Simulation summary

hydroxyl-covered wurtzite-type ZnO(0001) bearing 5.6 bridge-bonded OH groups per square nanometer, surface Zn atom (bonded to 3 O, and to O of the adsorbate; 1.3 Å below the adsorbate-free surface's top heavy atom) beside the adsorbed product of the step O-ZnEt* + H2O2 → O-Zn(OEt)* + H2O (earlier: ZnEt2 binds at O-H and loses Et as C2H6), adsorbate coverage of 0.92 per nm² by r²SCAN ΔSCF on r²SCAN+rVV10 geometries (remark: its lab check passed, but had no case like this; the slab has an unscreened polarization field; the slab's own field lowers the top's lines by roughly 0.2 eV against the substrate's; its calibration, in a metal, may not carry over; the product may have lower forms) → E$_{B}$(Zn 2p3/2) (adsorbate-free surface E$_{vac}$ = 0, calibrated to one experimental line) 1024.27 eV